Computed values

monoclinic zirconia in P2$_{1}$/c, No. 14, defect pair of a substitutional Ta impurity at the Zr site and a substitutional Al impurity at the Zr site, charge +1, spin 1/2, about C1 symmetry, nucleus: Al with 6 O at 1.85 to 2.07 Å, part of the defect, 2.07 Å from the atom with the most spin; DD-PBE0 on HSE06 geometries (remark: a lower, rearranged state exists); net spin on the atom (in its Voronoi cell): -0.008 electrons
m-HfO$_{2}$ (-101) slab in vacuum (P21/c, 8 cation layers), with 4 H2O taken up on each face per 35 Å² cell; r²SCAN+rVV10 (remark: not checked against measurements; some molecules are loosely bound and turn easily; sensitive to the arrangement of H; the k-mesh can miss a band edge); ionisation energy (mean of both faces): 6.96 eV; electron affinity (mean of both faces): 2.31 eV
adsorbed H atom on the Al-terminated Al$_{3}$Ta(110) surface precovered with 6.5 I atoms/nm², 1.4 nm² cell; rev-vdW-DF2 (remark: this method missed its lab check on clean surfaces; the surface itself rearranges; the layer rearranges into a lower form than its reference); formation energy (against H2(g)): -0.15 eV; change in adsorption energy from the clean surface (positive if weaker): -0.21 eV
bare W(110), band of the up-and-down vibration of H bonded to three W (mixed with the in-plane vibration of H bonded to three W; one mode per cell) at the reacting site after the step aniline → NHPh* + H* (aniline dissociates at a bond to H), 1.1 nm² cell; r²SCAN+rVV10 (remark: such values missed their lab check in r2SCAN+rVV10; the product may have lower forms); harmonic wavenumber: 1391 cm-1; harmonic wavenumber with D in place of H: 984 cm-1
clean (0001) surface of β-Si$_{3}$N$_{4}$, F atom (bonded to C; F-C 1.33 Å; one of 6 alike) of intact adsorbed octafluorocyclobutane, coverage 0.67 per nm²; PBEsol ΔSCF on r²SCAN+rVV10 geometries (remark: not checked against measurements; the surface is metastable, as it has a lower form; at best metastable, as a reacted form is lower; less sure, as electrons probably drifted into a level that the hole pulls down); core-level F 1s binding-energy shift (relative to F bonded to C in gaseous C4F8): -0.16 eV
α-Al$_{2}$O$_{3}$ (0001) (hydroxylated, bridging OH: 15.3 nm⁻²), C atom (in a molecule with no bond to the surface; bonded to 2 H, O and C; one of 3 alike) of intact adsorbed (3-aminopropyl)triethoxysilane, coverage 0.73 per nm²; PBEsol ΔSCF on r²SCAN+rVV10 geometries (remark: its lab check passed, but had no case like this); core-level C 1s binding energy (from the vacuum level of the adsorbate-free surface, calibrated to one measured line): 291.31 eV
the product complex of the gas-phase ligand exchange ZrF4 + TiCl4 → ZrClF3 + TiCl3F, singlet; PBE0-D3(BJ)//ωB97X-D3(BJ) (remark: not checked against measurements); enthalpy at 298 K relative to the separated reactants: -43.7 kJ/mol
reaction cyclo[C(CH3)N(CH3)SiHN(CH3)]* → SiHN(C(CH3)(NCH3))(CH3)* on Ni/Si-terminated NiSi(010) (axes b < a < c); rev-vdW-DF2 (remark: not checked against measurements); reaction energy (each species adsorbed separately): -0.07 eV
a-InGaO (In:Ga = 1:5), O atom (neighbours Ga at 1.84 Å (which has 4 O), Ga at 1.96 Å (5 O), In at 2.12 Å (5 O)), defect-free, quenched sample 7, 1 eV broadening, energy scale calibrated to ZnO's measured peak; r²SCAN with half a core hole (remark: such values missed their lab check; a learned potential made the glass); onset of the O K-edge absorption (where the cross-section reaches 0.25 Mb): 532.09 eV; centroid of the O K-edge absorption (over 528 to 548 eV): 539.07 eV; peak energy of the O K-edge absorption (1st of 3 peaks): 535.0 eV; peak energy of the O K-edge absorption (2nd of 3 peaks): 537.5 eV; peak energy of the O K-edge absorption (3rd of 3 peaks): 539.6 eV
clean (010) surface of β-Ga$_{2}$O$_{3}$, surface O atom (bonded to 2 Ga, and to Si of the adsorbate; 0.2 Å below the adsorbate-free surface's top heavy atom; one of 2 alike) beside reacted SiH3(NiPr2) (split into C6H16NSi (on Ga and O) and H (on Ga)), coverage 0.73 per nm²; r²SCAN ΔSCF on r²SCAN+rVV10 geometries (remark: its lab check passed, but had no case like this; the surface is metastable, as it has a lower form; other products may be lower); core-level O 1s binding energy (from the vacuum level of the adsorbate-free surface, calibrated to one measured line): 537.46 eV; core-level O 1s binding-energy shift (relative to the substrate's own line): 1.12 eV; initial-state part of the O 1s shift (relative to the substrate's own line): 0.84 eV; final-state (screening) part of the O 1s shift (relative to the substrate's own line): 0.28 eV
wurtzite-phase Zn$_{0.67}$Mg$_{0.33}$O (0001) layer between two grounded W-terminated WN (0001) contacts, 8 cation planes thick, ordered alloy with zigzag chains of the rarer cation, NiAs-type WN strained to fit the film, single domain; HSE06 band edges on the r²SCAN+rVV10 line-up (remark: this method missed its lab check; an interface reacted; carriers spilled into the film in r2SCAN+rVV10, so barriers and fields reflect a pinned band edge, not the interface); electron barrier (interface that the polarization points away from): -0.24 eV; electron barrier (interface that the polarization points toward): -0.36 eV; hole barrier (interface that the polarization points away from): 3.69 eV; hole barrier (interface that the polarization points toward): 3.81 eV
aqueous-phase HF attack that cleaves the Al–O bond of the Al-silicate model cluster Al(OH)$_{2}$(H$_{2}$O)-OSi(OH)$_{3}$, 3 further explicit waters, etchant at 1 mol/L, a path on which the metal first binds the new group; ωB97M-V/SMD//B3LYP-D4 (remark: this method missed its lab check; the change with temperature is unreliable; the metal has fewer neighbors than in many solids, so may react far more easily than its film; the metal may hold too few waters; ωB97M-V's barriers on metals are below measured ones; forms with a further bridge, which can be much lower, were left out); log10 of the Eyring rate per bond in s⁻¹ (80 °C, 1 mol/L of etchant): 6.1